Calculated properties

We ran r2SCAN+rVV10 on Ba2Sb2As in Immm and found that its absolute value of eQV_zz/h at the antimony nucleus is 520 MHz, its frequency of the uppermost Sb NQR line is 145 MHz, its V_zz at the As nucleus is -37.0 ×10²¹ V/m², its As-site field-gradient asymmetry parameter is 0.45, its absolute value of eQV_zz/h at the arsenic nucleus is 278 MHz and its frequency of the uppermost As NQR line is 144 MHz.
When Hf2VMn3 in R-3m is calculated with r2SCAN meta-GGA, the absolute value of eQV_zz/h at the vanadium nucleus is 1.19 MHz, the frequency of the uppermost V NQR line is 0.255 MHz, the V_zz at the Mn nucleus is -3.17 ×10²¹ V/m², the Mn-site field-gradient asymmetry parameter is 0.66, the absolute value of eQV_zz/h at the manganese nucleus is 25.3 MHz and the frequency of the uppermost Mn NQR line is 7.08 MHz.
We ran r2SCAN meta-GGA on HoCoGa in Pnma and found that its absolute value of eQV_zz/h at the gallium nucleus is 20.5 MHz and its frequency of the uppermost Ga NQR line is 10.3 MHz.
We ran r2SCAN meta-GGA on hexagonal MnNiGa in P63/mmc and found that its absolute value of eQV_zz/h at the nickel nucleus is 11.8 MHz, its frequency of the uppermost Ni NQR line is 5.90 MHz, its V_zz at the Ga nucleus is 8.32 ×10²¹ V/m², its Ga-site field-gradient asymmetry parameter is 0.00, its absolute value of eQV_zz/h at the gallium nucleus is 34.4 MHz and its frequency of the uppermost Ga NQR line is 17.2 MHz.
We ran r2SCAN meta-GGA on BaSr2Au8Sn3 in C2/m and found that its absolute value of eQV_zz/h at the strontium nucleus is 9.51 MHz and its frequency of the uppermost Sr NQR line is 1.57 MHz.
When RbKCuF₆ in P312 is calculated with r2SCAN meta-GGA, the absolute value of eQV_zz/h at the potassium nucleus is 5.01 MHz, the frequency of the uppermost K NQR line is 2.52 MHz, the V_zz at the Cu nucleus is 14.6 ×10²¹ V/m², the Cu-site field-gradient asymmetry parameter is 0.02, the absolute value of eQV_zz/h at the copper nucleus is 77.5 MHz and the frequency of the uppermost Cu NQR line is 38.7 MHz.
When ZrTi₂Se₄ in C2/m is calculated with r2SCAN meta-GGA, the absolute value of eQV_zz/h at the titanium nucleus is 15.6 MHz and the frequency of the uppermost Ti NQR line is 3.32 MHz.
When V₃Ir₂Ga₃ in P6̄2m is calculated with r2SCAN meta-GGA, the absolute value of eQV_zz/h at the gallium nucleus is 33.6 MHz and the frequency of the uppermost Ga NQR line is 17.2 MHz.
When MgGa₂S₄ in R3̄m is calculated with r2SCAN+rVV10, the absolute value of eQV_zz/h at the gallium nucleus is 29.3 MHz and the frequency of the uppermost Ga NQR line is 14.7 MHz.
When SrCuAgAs₂ in P4/nmm is calculated with r2SCAN meta-GGA, the absolute value of eQV_zz/h at the copper nucleus is 4.36 MHz, the frequency of the uppermost Cu NQR line is 2.18 MHz, the V_zz at the Ag nucleus is -8.25 ×10²¹ V/m² and the Ag-site field-gradient asymmetry parameter is 0.00.
When CaCoRuAs2 in I-4m2 is calculated with r2SCAN meta-GGA, the absolute value of eQV_zz/h at the cobalt nucleus is 11.1 MHz, the frequency of the uppermost Co NQR line is 2.38 MHz, the V_zz at the Ru nucleus is 1.69 ×10²¹ V/m², the Ru-site field-gradient asymmetry parameter is 0.00, the absolute value of eQV_zz/h at the ruthenium nucleus is 18.8 MHz and the frequency of the uppermost Ru NQR line is 5.64 MHz.
When HfPd₉Sb₂ in P4/mmm is calculated with r2SCAN meta-GGA, the absolute value of eQV_zz/h at the antimony nucleus is 44.0 MHz and the frequency of the uppermost Sb NQR line is 13.2 MHz.
We ran r2SCAN meta-GGA on Bi₂Ge₃O₉ in P6₃/m and found that its absolute value of eQV_zz/h at the germanium nucleus is 32.5 MHz and its frequency of the uppermost Ge NQR line is 5.25 MHz.
We ran r2SCAN+U on TaMoO₄ in Cmmm and found that its absolute value of eQV_zz/h at the molybdenum nucleus is 2.60 MHz and its frequency of the uppermost Mo NQR line is 0.778 MHz.
We ran r2SCAN meta-GGA on ZrV2B4 in Immm and found that its absolute value of eQV_zz/h at the vanadium nucleus is 4.67 MHz and its frequency of the uppermost V NQR line is 0.959 MHz.
When CaCu₄Ge₂ in R3̄m is calculated with r2SCAN meta-GGA, the absolute value of eQV_zz/h at the germanium nucleus is 24.7 MHz and the frequency of the uppermost Ge NQR line is 4.12 MHz.
We ran r2SCAN meta-GGA on Zr₅ZnAs₃ in P6₃/mcm and found that its absolute value of eQV_zz/h at the arsenic nucleus is 13.8 MHz and its frequency of the uppermost As NQR line is 7.30 MHz.
When AgCuOS in P21/m is calculated with r2SCAN meta-GGA, the absolute value of eQV_zz/h at the sulfur nucleus is 7.09 MHz and the frequency of the uppermost S NQR line is 3.56 MHz.
When Rb₂AgCuCl₄ in Fddd is calculated with r2SCAN+rVV10, the absolute value of eQV_zz/h at the chlorine nucleus is 13.8 MHz and the frequency of the uppermost Cl NQR line is 7.75 MHz.
When Mg2Ru5GaP2 in P4/mbm is calculated with r2SCAN meta-GGA, the absolute value of eQV_zz/h at the gallium nucleus is 19.3 MHz, the frequency of the uppermost Ga NQR line is 9.64 MHz, the V_zz at the P nucleus is 1.72 ×10²¹ V/m² and the P-site field-gradient asymmetry parameter is 0.39.
We ran r2SCAN meta-GGA on Ni2VSe4 in C2/m and found that its absolute value of eQV_zz/h at the vanadium nucleus is 5.20 MHz and its frequency of the uppermost V NQR line is 1.08 MHz.
We ran r2SCAN+rVV10 on CrNbTe₄ in P2/m and found that its absolute value of eQV_zz/h at the niobium nucleus is 51.0 MHz and its frequency of the uppermost Nb NQR line is 8.43 MHz.
We ran r2SCAN meta-GGA on CaRh₂PdB in P4/mmm and found that its absolute value of eQV_zz/h at the boron nucleus is 0.394 MHz and its frequency of the uppermost B NQR line is 0.197 MHz.
When RbCuAu₂S₂ in C2/m is calculated with r2SCAN+rVV10, the absolute value of eQV_zz/h at the copper nucleus is 39.3 MHz, the frequency of the uppermost Cu NQR line is 19.7 MHz, the V_zz at the S nucleus is -6.31 ×10²¹ V/m², the S-site field-gradient asymmetry parameter is 0.18, the absolute value of eQV_zz/h at the sulfur nucleus is 10.6 MHz and the frequency of the uppermost S NQR line is 5.33 MHz.